crystal	space group	case	method	remark	result
RhAl	Pm-3m	Cu substituting for Rh at the (110) antiphase boundary, fault vector 1/2[1-11], slid laterally off the ideal configuration	RPBE on r2SCAN geometries	not checked against measurements	segregation energy (on the site nearest the fault plane, negative if bound) -0.729 eV
electron-attachment-induced fragmentation of vapor-phase WF5Cl into WF4Cl⁻ and neutral F	-	-	CCSD(T)//ωB97X-D3(BJ)	not checked against measurements; a large triples correction	thermochemical threshold energy at 0 K 1.96 eV
Mo(CH2CHCH2)(CO)* fragmentation step giving Mo(CO)* + CH2CHCH2* on an Mo(321) slab	-	-	rev-vdW-DF2	-	Mo-C distance in the transition state (breaking bond) 3.17 Å; magnitude of the transition state's imaginary frequency (rigid slab) 80 cm-1; net Bader charge on the adsorbate in the transition state -2.10 e; zero-point correction to the forward barrier -0.03 eV
gas-phase dissociative electron attachment e⁻ + SiMe3(CF3) → SiMe3 + CF3⁻	-	-	PBE0-D3(BJ)//ωB97X-D3(BJ)	not checked against measurements	thermochemical threshold energy at 0 K 2.27 eV
WSi2	I4/mmm	vacancy-assisted Al migration, on the Si sublattice, in a pair with one Si vacancy	optB86b-vdW on r2SCAN geometries	not checked against measurements; may not be converged with the cell's size	solute-vacancy binding energy (positive if they attract) -0.18 eV
C solute at the Σ9 (111)/(-1-15)[1-10] asymmetric tilt GB in fcc Cu	-	energetically preferred site, 1.00 nm² of boundary area per solute atom	r2SCAN meta-GGA	-	shortest C-Cu distance from the solute 1.98 Å; Bader charge of the C solute -1.04 e; Voronoi volume of the C solute 7.3 Å³
wurtzite GaN	-	H in an interstitial position complexed with an In atom occupying a Ga lattice site (H_i–In_Ga), charge -1, Cs symmetry, local vibrational mode: the 2nd highest of 3	PBEsol at r2SCAN's lattice	-	harmonic wavenumber (72-site cell, one k-point) 1327 cm-1
one Re atom on free-standing graphene with a six-atom hole (one ring) whose 6 rim atoms each carry one F	-	-	HSE06+rVV10 on r2SCAN+rVV10 geometries	the same calculation in r2SCAN+rVV10 missed its lab check; a second code binds it more weakly	energy relative to the free atom (at the transition state for passing through) 0.89 eV
H-transfer step from adsorbed WH2 to the W(110) surface, WH2* → WH* + H*	-	-	RPBE//rev-vdW-DF2	this method puts whole depositions too far uphill	reaction energy (each species adsorbed separately) 0.25 eV
oxidation of the In–As bond in InAs (modeled as the cluster In(OH)2(H2O)-AsH2) by H2O2 together with H3O⁺ in water	-	multi-step oxidation pathway, 3 extra explicit waters, 1 mol L⁻¹ pre-associated etchant	ωB97M-V/SMD//B3LYP-D4	this method missed its lab check; B3LYP-D4 and ωB97M-V disagree, so the saddle may be misplaced; probably too high, as this functional overestimates saddles with a long O-O bond; the metal has fewer neighbors than in many solids, so may react far more easily than its film; the metal may hold too few waters; ωB97M-V's barriers on metals are below measured ones	Gibbs energy barrier at 25 °C (largest rise from the reactants or any minimum reached first, even off the path) 127.5 kJ/mol; log10 of the Eyring rate per bond in s⁻¹ (25 °C, 1 mol/L of preassociated etchant) -9.6
H-transfer step from adsorbed CH2C(CH)CH2 to the Ru(0001) surface, CH2C(CH)CH2* → CH2C(C)CH2* + H*	-	-	harmonic transition-state theory on rev-vdW-DF2	this method missed its lab check on barriers	log10 of the forward rate constant in s⁻¹ (200 °C) 11.1; log10 of the forward rate constant in s⁻¹ (300 °C) 11.5; log10 of the forward rate constant in s⁻¹ (400 °C) 11.8; log10 of the backward rate constant in s⁻¹ (300 °C, per site at unit coverages) 8.0
the gas-phase reaction SiI3OCH(CH2N(CH3)2)(CH3) → SiI3OCH(CH2NCH3)(CH3) + CH3	-	-	a collision-limit estimate on ωB97M-V//PBE0-D3(BJ) with Lindemann falloff	not checked against measurements; a species has a lower, rearranged form	log10 of an upper bound on the rate constant in s⁻¹ (300 °C, in 100 Pa of N2) -9.3
TiI4 on amorphous SiO2 with 4.1 OH/nm²	-	molecular adsorption, coverage 0.69 nm⁻²	r2SCAN+rVV10	this method missed its lab check; one small patch, and a learned potential made the glass; the surface is metastable, as it has a lower form	adsorption energy (negative if bound) -0.81 eV
H-covered Ni(100) at a coverage of 8.3 H atoms/nm², starting from the clean surface	-	surface unit cell of 0.96 nm²	r2SCAN+rVV10	-	mean Bader charge before the modification (surface Ni bonded to 2 H of the added atoms) -0.01 e; mean Bader charge after the modification (surface Ni bonded to 2 H of the added atoms) 0.10 e; mean length of the intact back bonds to Ni before the modification (surface Ni bonded to 2 H of the added atoms) 2.428 Å; mean length of the intact back bonds to Ni after the modification (surface Ni bonded to 2 H of the added atoms) 2.444 Å
bare NiAl(110)	-	F atom (bonded to 2 Al of the surface) of reacted CF2 (split into CF (on Al and Ni) and F (on Al)), coverage 1.08 per nm²	r2SCAN+rVV10	other products may be lower	shortest bond length F-Al (to the surface) 1.89 Å; longest bond length F-Al (to the surface) 1.90 Å; height above the adsorbate-free surface's top heavy atom 1.4 Å
O vacancy whose neighbors include 2 N in place of 2 O, near the interface of a-Al2O3 on a-InGaZnO4	-	5.1 Å from interface 1 on the amorphous Al2O3 side	TASK	one site in one model; the defect moves or rebonds away from this site; includes a wider rearrangement of the stack; the same calculation in HSE06 missed its lab check	transition level above valence band of amorphous InGaZnO4 (+2/0) 1.13 eV
gaseous AlF3(CO)⁺	-	doublet, in loosely held pieces, cation of: carbonyltrifluoroaluminium	ωB97X-D3(BJ)	DFT may falsely share the charge between the ion's pieces	shortest Al-F distance 1.612 Å; Al-C distance 3.120 Å
BuNH2 adsorbed on diamond(100)-(2×1), with one H on each dimer atom	-	molecular adsorption, coverage 0.99 nm⁻²	ωB97M-V//r2SCAN+rVV10	not checked against measurements	adsorption energy (negative if bound) -0.51 eV
gas-phase dissociative electron attachment e⁻ + P(vinyl) → P⁻ + C2H3	-	-	B2GP-PLYP-D3(BJ)//ωB97X-D3(BJ)	not checked against measurements	thermochemical threshold energy at 0 K 2.89 eV
bare a-Al2O3	-	HfCl4 adsorbed on a full inhibitor layer of (dimethylamino)trimethylsilane (bound by SiMe3(NMe2) → SiC4H12N* + CH3*; 0.9 per nm²), 1.11 nm² slab cell, gas phase at 10 Pa	transition-state theory on rev-vdW-DF2//r2SCAN+rVV10	not checked against measurements; one patch of a glass that a learned potential made; with estimated vibrations	log10 of the equilibrium fractional coverage by the intact molecule, ignoring reactions (250 °C) 0.0
Be4B	P4/nmm	r²SCAN geometry	r2SCAN meta-GGA	-	product ρλ of resistivity and mean free path (constant mean free path, along a) 11.5 ×10⁻¹⁶ Ω m²; product ρλ of resistivity and mean free path (constant mean free path, along c) 26.1 ×10⁻¹⁶ Ω m²; product ρλ of resistivity and mean free path (constant mean free path, from the conductivity's mean over directions) 14.1 ×10⁻¹⁶ Ω m²
gas-phase dissociation Sn(iPr)(NMe2)2⁻ → Sn(iPr)(NMe2) + NMe2⁻	-	-	ωB97M-V//ωB97X-D3(BJ)	not checked against measurements	dissociation energy at 0 K 2.66 eV
[Ni(C6H5O7)(OH)(H2O)2]²⁻ anion in water	-	octahedral, triplet, ligand bound by 1 alcohol OH and 2 carboxyl O, protonated at coordinated alcohol O; ligand, in any protonation state: citrate	ωB97M-V/SMD//B3LYP-D4 with no outer waters	-	HOMO energy -9.007 eV; LUMO energy (may be a diffuse state) 0.807 eV; continuum solvation energy -837.4 kJ/mol; dipole moment (about the center of mass) 10.91 D
gas-phase reaction MoCpEt(CO)3 → MoEt(CO)3 + Cp	-	-	CCSD(T)//PBE0-D3(BJ)	not checked against measurements	bond dissociation enthalpy at 298 K 406.4 kJ/mol